DFT results

reaction Ru(acac)2(CO)2* → Ru(acac)2(CO)* + CO* on Ru(0001) precovered with 3.8 NH per nm², 1.59 nm² cell, acac: acetylacetonate
functional: harmonic transition-state theory on optB88-vdW//rev-vdW-DF2
remark: the same calculation in rev-vdW-DF2 missed its lab check on clean surfaces' barriers; any barrier to entering the layer is left out; may be too fast, as any rise to the separated fragments isn't counted
log10 of the reaction probability per collision from the gas (300 °C, if the layer doesn't block it): 0.0

HCHO* → HCO* + H* step on Mo(110) with a PhCH3 precoverage of 1.1 nm⁻², 1.75 nm² cell
functional: harmonic transition-state theory on optB88-vdW//rev-vdW-DF2
remark: the same calculation in rev-vdW-DF2 missed its lab check on clean surfaces' barriers; any barrier to entering the layer is left out
log10 of the reaction probability per collision from the gas (300 °C, if the layer doesn't block it): 0.0